compound, case, method, remark, result
hexagonal Ru2B3(10-10) contact on orthorhombic PtF4(110), -, r²SCAN+rVV10 with HSE06 band edges, this method failed a lab check: a barrier's change between two metals on one substrate, Schottky barrier height for electrons 1.37 eV; Schottky barrier height for holes 1.93 eV
I-42d AgAlSe2(101) on C2/c LaNbO4(22-1), -, r²SCAN+rVV10 with HSE06 band edges, -, valence band step from LaNbO4 to AgAlSe2 2.23 eV; conduction band step from LaNbO4 to AgAlSe2 -0.71 eV
two-layer CoC2N2S2, -, r²SCAN+rVV10, this method failed a lab check: normal stiffness, interlayer normal stiffness 47.1 GPa/nm
P63/mmc Ti2GaN(0001) on Pbcn FeAl3Si2(001), -, r²SCAN+rVV10, -, interface separation energy 4.06 J/m^2; minimum interfacial distance 2.47 Å; work function of Ti2GaN minus that of FeAl3Si2 0.15 eV
a-Zr0.7Ti0.3O1.45N0.36 on a 4H-SiC substrate, -, r²SCAN with hybrid band edges, a learned potential made the glass; this method failed a lab check: barrier for electrons, conduction-edge offset (barrier for electrons) -0.427 eV
cubic MgAu(110) covered by tetragonal Mo3B2(100), -, r²SCAN+rVV10, -, interface separation energy 2.90 J/m^2; minimum interfacial distance 2.38 Å; work function of Mo3B2 minus that of MgAu 0.31 eV
Ir on AlSb(001), -, r²SCAN, -, interface energy -0.35 J/m^2
Pt(001)/Zr-terminated SrZrO3(101) interface, -, r²SCAN+rVV10, -, equilibrium interface separation deq 2.17 Å
LaSn3 on GaN(10-10), -, r²SCAN, -, interface energy 0.83 J/m^2
ZrSi2 on top of N-terminated diamond(110), -, r²SCAN, -, interface energy 4.50 J/m^2
cubic ZrO2(110) covered by monoclinic NiWO4(120), -, r²SCAN+rVV10, -, interface separation energy 1.72 J/m^2; minimum interfacial distance 1.92 Å; interfacial dipole 1.78 eV
Fm-3m LaH2(111) on P63/mmc TlInS2(0001), -, r²SCAN+rVV10 with HSE06 band edges, this method failed a lab check: a barrier's change between two metals on one substrate, Schottky barrier height for electrons -0.36 eV; Schottky barrier height for holes 1.15 eV
Ge in place of Si at the interface of Ti5Si3(0001) on Si(111), 1.95×10¹⁴ per cm², r²SCAN, another sort of site lies lower; the contact is strongly strained; an idealized interface; this method failed its lab check, "energy change on moving from the main interface site to an interstitial site in the interior of Ti5Si3 -0.73 eV; E(Si site, bulk Ti5Si3) − E(main interface site) 0.13 eV"
ML ZrSe2 supported on AuIn2(111), -, r²SCAN+rVV10 with HSE06 band edges, "this method failed a lab check: a barrier's change between two contacts, against spectra", Schottky barrier height for electrons 0.239 eV; Schottky barrier height for holes 0.804 eV
P-6m2 MoP(10-10) on Ibam Ba2ZnSb2(010), -, r²SCAN+rVV10, -, minimum interfacial distance 2.85 Å; interfacial dipole 2.64 eV
Pm-3m SrZrO3(100) on I-42m Ag2BaGeS4(001), -, r²SCAN+rVV10, -, interface separation energy 0.76 J/m^2; minimum interfacial distance 2.39 Å; interfacial dipole -1.71 eV